DFT results

[HSE06 ΔSCF on r2SCAN+rVV10 geometries] amorphous InGaZnO4 surface at a coverage of 6.9 OH per nm², In atom (bonded to 3 Cl, and to 2 O of the surface) of intact adsorbed InCl3, θ = 0.86 nm⁻² (remark: not checked against measurements; one small patch, and a learned potential made the glass; the surface is metastable, as it has a lower form; partly dissociated, with a bond stretched by over 18%; a bond of the surface opens): core-level In 3d5/2 binding-energy shift (relative to In bonded to 3 Cl in gaseous InCl3) = -2.93 eV
[PBEsol ΔSCF on r2SCAN+rVV10 geometries] In2O3(111) (bixbyite, clean surface), surface In atom (bonded to 4 O, and to Cl of the adsorbate; 0.9 Å below the adsorbate-free surface's top heavy atom; one of 2 alike) beside the adsorbed product of the step MoO2Cl2 → MoO2Cl* + Cl*, θ = 0.56 nm⁻² (remark: its lab check passed, but had no case like this; the product may have lower forms): core-level In 3d5/2 binding-energy shift (relative to the substrate's own line) = 0.50 eV